The (110) surface of Ca2Ni3O8 (C2/m) (5.0 Å film) was studied in r2SCAN+rVV10, where its surface energy equals 1.4 J/m2.

Pb substituting for Pt (site 2 of 2) in Pt3CuAl8 (C2/m) (1 in 9) was studied in DFT (PBEsol) (remark: doubtful), where its substitution energy equals 3.3 eV.

A neutral calcium antisite on the cadmium site in CaH2CdO2Cl2 (P3m1, No. 156) (vs. pure elements, 32 atoms/cell) was studied in DFT (PBEsol), where its formation energy equals -4.3 eV.

Within HSE06 hybrid DFT, a neutral aluminum-site vacancy (site 3 of 3) in CaCu6Al6 (C2/m, No. 12) (vs. pure elements, 26 atoms/cell) (remark: doubtful: it includes the strain energy of another functional's geometry) is found to have a formation energy of 1.9 eV.

Within HISS, Sc2HfB6 (P6/mmm, No. 191) is found to have a density of states within about 0.4 eV of the Fermi level of 0.192 states/eV per atom.

Within HISS, Sc4Pt2AgZn (R-3m) is found to have a calculated band gap of 0.0 eV.

Within r2SCAN meta-GGA, a neutral cobalt antisite on the gold site in Sr2CoAuN (P4/mmm, No. 123) (vs. pure elements, 30 atoms/cell) (remark: doubtful: the cells may be in different spin or electronic states, so their differences needn't come from the stated change) is found to have a formation energy of 2.3 eV.

Within DFT (PBEsol), nickel on the rhodium site in Mn3RhN (P-4m2, No. 115) (substituted fraction x = 1/8) is found to have a density of states within about 0.4 eV of the Fermi level of 0.780 states/eV per atom, a spin polarisation near the Fermi level of -0.98 %, a net spin moment of the cell of 0.233 μB and a largest spin moment on one atom of 2.291 μB.

Within MACE-MPA-0 (machine-learned potential), neutral oxygen in an interstitial position in RuCuAl3 (I4mm, No. 107) (vs. pure elements, 25 atoms/cell) is found to have a formation energy of -2.5 eV.

Within HSE06 hybrid DFT, NaGaO2 (I-42d, No. 122) is found to have a calculated widest gap near the Fermi level of 4.494 eV and a calculated gap between filled and empty levels of 4.494 eV.

Tantalum on the titanium site in TiV2MoO6 (R3, No. 146) (substituted fraction x = 1/4) was studied in HSE06 hybrid DFT (remark: doubtful), where its calculated widest gap near the Fermi level equals 0.762 eV, its calculated gap between filled and empty levels equals 0.762 eV, its net spin moment of the cell equals 9 μB and its largest spin moment on one atom equals 2.388 μB.

Within HSE06 hybrid DFT, the (0001) surface of IrAl3 (P63/mmc) (11.6 Å film) is found to have a calculated band gap of 0.0 eV.